{"formula": "ZrNbGa", "sg": "I4/mmm", "case": "+3% uniaxial strain along [110]", "xc": "DFT-r2SCAN", "volume [Å^3/atom]": 19.2}